{"formula": "La6Sn2AsSe3", "sg": "C2/m", "xc": "r2SCAN+rVV10", "ratio of absorption cross-section to particle volume for a small sphere suspended in water at wavelengths of 400 to 700 nm [μm²/μm³]": 15, "ratio of absorption cross-section to particle volume for a small sphere suspended in water at wavelengths of 700 to 1350 nm [μm²/μm³]": 8.1}
{"formula": "AgAlO₂", "sg": "I-42d", "xc": "r2SCAN", "mean Ag Bader volume [Å^3]": 18.4, "mean Al Bader volume [Å^3]": 3.5, "mean O Bader volume [Å^3]": 14.4}
{"formula": "La₃VO₅(OH)₃", "sg": "P2₁/m", "xc": "r2SCAN+U", "effective hole mass parallel to b [m_0]": 13}
{"formula": "RbK₂AlF₆", "sg": "P2₁/c", "xc": "r2SCAN", "mean Rb Bader volume [Å^3]": 24.9, "mean K Bader volume [Å^3]": 19.8, "mean Al Bader volume [Å^3]": 3.0, "mean F Bader volume [Å^3]": 16.0}